DFT results

We ran HSE on Zn at the Ga position complexed with F at the O position in β-Ga2O3 (charge +1, spin 1/2, on the Ga site with 4 O at a mean 1.84 Å and the O site with 3 Ga at a mean 1.91 Å, about C1 symmetry, nucleus: Ga with 4 O at 1.82 to 1.88 Å, 3.28 Å from the atom with the most spin) and found that its ⁶⁹Ga quadrupolar coupling constant CQ is 21.6 MHz, its quadrupolar asymmetry parameter ηQ is 0.79, its Voronoi spin population of the atom is -0.003 electrons, its s-orbital spin population in the atom's PAW sphere is -0.002 electrons, its net p-electron spin within the atom's projector augmented-wave sphere is -0.003 electrons and its atomic d spin population ρd (PAW sphere) is 0.002 electrons.
We ran HSE on Al on Ga's site next to Mn on Ga's site in wurtzite GaN (space group P63mc) (charge 0, spin 2, about Cs symmetry, nucleus: Ga with 4 N at 1.94 to 1.98 Å, 3.16 Å from the atom with the most spin) and found that its ⁶⁹Ga quadrupolar coupling constant CQ is 7.55 MHz, its quadrupolar asymmetry parameter ηQ is 0.66, its Voronoi spin population of the atom is 0.003 electrons, its s-orbital spin population in the atom's PAW sphere is 0.002 electrons, its net p-electron spin within the atom's projector augmented-wave sphere is 0.002 electrons and its atomic d spin population ρd (PAW sphere) is -0.001 electrons.